| Crystal | System | Functional | Remark | Result |
|---|---|---|---|---|
| Ir(111)-(2×2) with 0.25 ML of O in fcc sites | Cl atom (bonded to W; Cl-W 2.30 Å) of intact adsorbed WOCl4, coverage = 0.98/nm2 | PBEsol ΔSCF on r2SCAN+rVV10 geometries | not checked against measurements; partly dissociated, with a bond stretched by over 18%; at best metastable, as a reacted form is lower; a bond of the surface opens | BE(Cl 2p3/2) + Φ(adsorbate-free surface) − BE(Cl 2p3/2, Cl bonded to W in WOCl4 gas) -2.53 eV |
| fluorinated hexagonal (wurtzite) ZnO(10-10) with a surface F density of 11.9 nm⁻² | Cl atom (in ClH2Si; bonded to Si) of reacted SiH2Cl2 (split into ClFH2Si (with F from the slab, with no bond to the surface) and Cl (on Zn)), coverage = 0.75/nm2 | r2SCAN ΔSCF on r2SCAN+rVV10 geometries | not checked against measurements; the surface is metastable, as it has a lower form; other products may be lower | Cl 2p3/2 BE shift (reference: Cl attached to Si in SiH2Cl2 vapor) -0.22 eV; Cl 2p3/2 BE shift, initial-state part (reference: Cl bonded to Si in gas-phase SiH2Cl2) 0.54 eV; core-hole screening part of the Cl 2p3/2 CLS relative to Cl bonded to Si in an isolated SiH2Cl2 molecule -0.76 eV |
| Si(111)-2×2 with adatoms plus rest atoms, clean | Cl atom (in ClH2Si; bonded to Si) of reacted SiH2Cl2 (split into ClH2Si (on Si) and Cl (on Si)), coverage = 0.65/nm2 | PBEsol ΔSCF on r2SCAN+rVV10 geometries | not checked against measurements; the real surface's full reconstruction is left out; other products may be lower | Cl 2p3/2 BE shift (reference: Cl attached to Si in SiH2Cl2 vapor) -2.06 eV |
| bare amorphous Al2O3 | Cl atom (bonded to Ti, and to Al of the surface; one of 2 alike) of intact adsorbed TiCl4, coverage 0.90 per nm² | PBEsol ΔSCF on r2SCAN+rVV10 geometries | not checked against measurements; one small patch, and a learned potential made the glass; at best metastable, as a reacted form is lower | Cl 2p3/2 BE shift (reference: Cl attached to Ti in TiCl4 vapor) -0.74 eV |
| clean (10-10) surface of β-Si3N4 | Cl atom (in Cl2Zr; bonded to Zr) of reacted ZrCl4 (split into Cl2Zr (on N and Si) and 2 × Cl (on Si)), coverage = 0.76/nm2 | PBEsol ΔSCF on r2SCAN+rVV10 geometries | not checked against measurements; other products may be lower | Cl 2p3/2 BE shift (reference: Cl attached to Zr in ZrCl4 vapor) -1.02 eV |
| clean (110) face of TiO2 in the rutile structure | Cl atom (bonded to Ti of the surface) of the adsorbed product of the step TiCl4 → TiCl3* + Cl*, coverage = 0.87/nm2 | PBEsol ΔSCF on r2SCAN+rVV10 geometries | not checked against measurements; the product may have lower forms | Cl 2p3/2 BE shift (reference: Cl attached to Ti in TiCl4 vapor) -2.11 eV |
| trimethylsilylated α-cristobalite SiO2(101) (2.4 OSiMe3/nm², 2.4 OH/nm²) | Cl atom (bonded to Nb; Cl-Nb 2.32 Å; one of 4 alike) of intact adsorbed NbCl5, coverage = 0.61/nm2 | HSE06 ΔSCF on r2SCAN+rVV10 geometries | not checked against measurements; one of several forms of this termination | Cl 2p3/2 binding energy shift with respect to the mean Cl bonded to Nb in the free NbCl5 molecule (5 atoms) -1.99 eV |
| am-HfO2 with a surface OH concentration of 6.7 per nm² | Cl atom (bonded to Si; accepting an H bond from O) of intact adsorbed SiMeCl3, coverage = 0.84/nm2 | HSE06 ΔSCF on r2SCAN+rVV10 geometries | not checked against measurements; one small patch, and a learned potential made the glass; at best metastable, as a reacted form is lower; a bond of the surface opens | core-level Cl 2p3/2 binding-energy shift (relative to Cl bonded to Si in gaseous SiMeCl3) -1.92 eV |
| clean (-111)-oriented monoclinic ZrO2 surface | Cl atom (in ClOS; bonded to S, and to Zr of the surface) of reacted SOCl2 (split into ClOS (on O and Zr) and Cl (on Zr)), coverage = 0.75/nm2 | PBEsol ΔSCF on r2SCAN+rVV10 geometries | not checked against measurements; other products may be lower | Cl 2p3/2 BE shift (reference: Cl attached to S in SOCl2 vapor) -2.48 eV |
| GaN(10-10) with one NH2 adsorbed at each top-layer Ga site and one H at each top-layer N site | Cl atom (bonded to Mo; Cl-Mo 2.32 Å) of intact adsorbed MoO2Cl2, coverage = 1.01/nm2 | HSE06 ΔSCF on r2SCAN+rVV10 geometries | not checked against measurements | Cl 2p3/2 BE shift (reference: Cl attached to Mo in MoO2Cl2 vapor) -3.93 eV |
| bare CoSi2(111), ending in a Si-Co-Si trilayer | Cl atom (in Cl2Sn; bonded to Sn, and to Si of the surface; one of 2 alike) of reacted SnCl4 (split into Cl2Sn (on Co and Si) and 2 × Cl (on Co and Si)), coverage 0.91 per nm² | r2SCAN ΔSCF on r2SCAN+rVV10 geometries | not checked against measurements; other products may be lower | BE(Cl 2p3/2) + Φ(adsorbate-free surface) − BE(Cl 2p3/2, Cl bonded to Sn in SnCl4 gas) -2.36 eV; Cl 2p3/2 BE shift, initial-state part (adsorbate-free surface WF added, reference: Cl bonded to Sn in gas-phase SnCl4) 0.29 eV; Cl 2p3/2 BE shift due to final-state effects, referenced to Cl bound to Sn in SnCl4 vapor (WF of the adsorbate-free surface added to the BE) -2.65 eV |
| 0.5 ML O(3-fold hollow)/Mo(110)-(2×1) | Cl atom (bonded to 3 Mo of the surface) of reacted ClF3 (split into Cl (on Mo) and 3 × F (on Mo)), coverage = 0.89/nm2 | RPBE ΔSCF on r2SCAN+rVV10 geometries | not checked against measurements; other products may be lower | EB(Cl 2p3/2) + Φ(adsorbate-free surface) − EB(Cl 2p3/2 of Cl bonded to 3 F in gas-phase ClF3) -8.82 eV |
| bare C54-TiSi2(001) | Cl atom (bonded to Ti of the surface) of reacted SiMeCl3 (split into CH3Cl2Si (on Si and Ti) and Cl (on Ti)), coverage 0.64 per nm² | r2SCAN ΔSCF on r2SCAN+rVV10 geometries | not checked against measurements; the thin slab distorts; the surface is metastable, as it has a lower form; other products may be lower | core-level Cl 2p3/2 binding-energy shift (relative to Cl bonded to Si in gaseous SiMeCl3, after adding the adsorbate-free surface's work function) -4.34 eV; initial-state part of the Cl 2p3/2 shift (relative to Cl bonded to Si in gaseous SiMeCl3, after adding the adsorbate-free surface's work function) -1.48 eV; final-state (screening) part of the Cl 2p3/2 shift (relative to Cl bonded to Si in gaseous SiMeCl3, after adding the adsorbate-free surface's work function) -2.86 eV |
| bare Cu(100) surface | Cl atom (bonded to 4 Cu of the surface) of the adsorbed product of the step WCl5 → WCl4* + Cl*, coverage = 0.99/nm2 | r2SCAN ΔSCF on r2SCAN+rVV10 geometries | not checked against measurements; may be in another magnetic state; the product may have lower forms | BE(Cl 2p3/2) + Φ(adsorbate-free surface) − BE(Cl 2p3/2, Cl bonded to H in HCl gas) -4.50 eV; Cl 2p3/2 BE shift, initial-state part (adsorbate-free surface WF added, reference: Cl bonded to H in gas-phase HCl) 0.32 eV; Cl 2p3/2 BE shift due to final-state effects, referenced to Cl bound to H in HCl vapor (WF of the adsorbate-free surface added to the BE) -4.82 eV |
| bare Ta(110) surface | Cl atom (bonded to 3 Ta of the surface) of the adsorbed product of the step WCl5 → WCl4* + Cl*, coverage = 0.81/nm2 | RPBE ΔSCF on r2SCAN+rVV10 geometries | not checked against measurements; the product may have lower forms | BE(Cl 2p3/2) + Φ(adsorbate-free surface) − BE(Cl 2p3/2, Cl bonded to H in HCl gas) -2.90 eV |
| hydroxylated β-Ga2O3(010), with 5.8 terminal OH and 5.8 bridging OH per nm² | Cl atom (in Cl5Si2; bonded to Si; one of 4 alike) of the adsorbed product of the step O-H* + Si2Cl6 → O-Si(SiCl3)Cl2* + HCl (SiCl3 = trichlorosilyl), coverage 0.73 per nm² | PBEsol ΔSCF on r2SCAN+rVV10 geometries | not checked against measurements; the product may have lower forms | Cl 2p3/2 BE shift (reference: Cl attached to Si in Si2Cl6 vapor) -1.51 eV |